First-principles data

[r2SCAN] IrRu3Y2Ge4 (space group P-4m2, #115): electrons per atom (filled shells, Ge 4s) = 1.3, band centre from the Fermi level (filled shells, Ge 4s) = -9.56 eV, electrons per atom (filled shells, Ge 4p) = 2.8, band centre from the Fermi level (filled shells, Ge 4p) = -3.81 eV
[r2SCAN+rVV10] Y3SeBr4Cl3 (space group P3m1, #156): electron mass (in the ab plane) = 0.97 m_e, electron mass (along c) = 5.0 m_e
[r2SCAN+U] CoPb2TeO6 (space group R-3, #148): field gradient Vzz (Pb) = 7.85 ×10²¹ V/m², field gradient's asymmetry (Pb) = 0.07, field gradient Vzz (Co) = 8.28 ×10²¹ V/m², field gradient's asymmetry (Co) = 0.02, quadrupole coupling size (Co) = 84.1 MHz, highest NQR line (Co) = 18.0 MHz
[r2SCAN] CuZnF6 (space group P-31c): mean Bader charge (Cu) = 1.83 e, mean Bader charge (Zn) = 1.69 e, mean Bader charge (F) = -0.59 e
[r2SCAN with spin–orbit coupling] PbCl2-type thorium disulphide: valence split off energy = 0.38 eV, valence spin splitting = 0.00 meV, valence spin splitting coefficient α = 0.00 eV Å, conduction spin splitting = 0.00 meV, conduction spin splitting coefficient α = 0.00 eV Å
[r2SCAN+rVV10] Sr6Te5 (space group C2/m, #12): mean Bader charge (Sr) = 1.41 e, mean Bader charge (Te) = -1.52 e
[r2SCAN] Sc4BCl6 (space group Pbam, #55): width of hyperbolic range = 0.51 eV, mean interband ε2 from 800 to 2500 nm = 0.96
[r2SCAN] Mg3In7 (space group C2/m): interband ε2 (3 eV) = 4.5, interband ε2 (5 eV) = 0.95
[r2SCAN] LaCu5Ga2 (space group Immm): mean Bader basin volume (La) = 21.6 Å³, mean Bader basin volume (Cu) = 14.9 Å³, mean Bader basin volume (Ga) = 16.4 Å³
[r2SCAN+U] PtNiO4 (space group I4_1md, #109): magnetisation = 0.44 T, spin polarisation at Fermi level = 7 %
[r2SCAN+rVV10] IrPdSe6 (space group P-1, #2): electron mass (at 7° from a) = 1.4 m_e, electron mass (at 24° from [111]) = 2.4 m_e, electron mass (at 21° from [01−1]) = 5.7 m_e
[r2SCAN] Ga9Cu2La3 (space group Immm, #71): width of hyperbolic range = 0.00 eV, mean interband ε2 from 800 to 2500 nm = 41
[r2SCAN] V2GeN (space group P63/mmc): reflectance (450 nm) = 47 %, reflectance (550 nm) = 49 %, reflectance (633 nm) = 56 %, reflectance (650 nm) = 58 %
[HSE06] C6H7NO5 (space group P-1, #2): theoretical least direct gap = 4.25 eV, theoretical band gap with spin-orbit coupling = 4.23 eV
[r2SCAN] GaFe6B2 (space group Immm, #71): magnetic moment = 1.60 μB/atom
[r2SCAN] BaNiPaS3 (space group Cmcm): energy above hull = 25 meV/atom, cohesive energy = 5.46 eV/atom, density = 6.39 g/cm³, formation energy with spin-orbit coupling = -1.804 eV/atom
[r2SCAN] IrPb2KO6 (space group Pnnm, #58): mean Bader basin volume (K) = 18.5 Å³, mean Bader basin volume (Pb) = 19.9 Å³, mean Bader basin volume (Ir) = 11.0 Å³, mean Bader basin volume (O) = 13.4 Å³
[r2SCAN] americium (space group P6_3/mmc, #194): mean interband ε2 from 800 to 2500 nm = 36
[r2SCAN] Sr4CaMg5 (space group P4/mmm): width of hyperbolic range = 0.00 eV, mean interband ε2 from 800 to 2500 nm = 15
[r2SCAN] Y4Mg5Ag (space group C2/m): unscreened plasma energy of free electrons = 3.02 eV, least unscreened plasma energy over polarisations = 2.56 eV, lowest plasmon = 4.47 eV, width of clear window above plasmon = 0.00 eV, plasmonic quality −ε1/ε2 at 633 nm = 0.30, sunlight absorbed by an opaque piece = 40 %
[r2SCAN] MnSr2S3 (space group Pnma, #62): largest spin moment within a sphere = 4.06 μB, best other order less best altermagnet = -60 meV per magnetic atom
[r2SCAN+U] CeYCl5 (space group P21/m): effective density of valence states at 300 K = 3.6e+20 per cm³, distance to the next valence band of its spin = 0.00 eV
[r2SCAN] Ni12Mg2Si7 (space group P-6, #174): mean interband ε2 from 800 to 2500 nm = 47
[r2SCAN] Th2BeSrN4 (space group Cmcm, #63): electron density of states mass = 0.65 m_e, effective density of conduction states at 300 K = 1.3e+19 per cm³, distance to the next conduction band = 0.43 eV, hole mass = 1.4 m_e, hole density of states mass = 3.6 m_e, effective density of valence states at 300 K = 1.7e+20 per cm³
[r2SCAN] AlMn3Mg2S8 (space group C2/m, #12): states at the Fermi level per eV per atom of its element (Mn 3d) = 0.32, states at the Fermi level per eV per atom of its element (Al 3p) = 0.009, states at the Fermi level per eV per atom of its element (S 3p) = 0.21
[r2SCAN] Al4ZnAg7 (space group C2/m, #12): permittivity at 633 nm (ε1) = -11, permittivity at 633 nm (ε2) = 19
[r2SCAN] Ru2CoMo (space group P4/mmm, #123): formation energy = 0.08 eV/atom
[r2SCAN] Hf5C4N (space group Immm, #71): permittivity at 633 nm (ε1) = 6.6, permittivity at 633 nm (ε2) = 10
[r2SCAN+U] Mn2Pd3O8 (space group C2/m): mean Bader basin volume (Mn) = 11.2 Å³, mean Bader basin volume (Pd) = 11.0 Å³, mean Bader basin volume (O) = 12.2 Å³
[r2SCAN+U] PuMn2Ba3O9 (space group P-3m1, #164): resistivity times mean free path along worst axis = 458 ×10⁻¹⁶ Ω m², spin polarisation of current = 100 %
[r2SCAN] SnGa3Au4Ba2 (space group P-4m2, #115): formation energy = -0.63 eV/atom
[r2SCAN] CaMg (space group Pm-3m): plasma frequency = 6.14 eV, rms Fermi velocity = 7.63 ×10⁵ m/s, resistivity times mean free path = 10.6 ×10⁻¹⁶ Ω m²